Calculated properties

Formula	Space group	Theory	Remark	Energy of mixing from WO3 and MoO3 in the P4/nmm structure [meV/atom]
ordered Mo0.5W0.5O3	P4mm, No. 99	WC	doubtful: the cell and its end members may not have kept one structure	2.887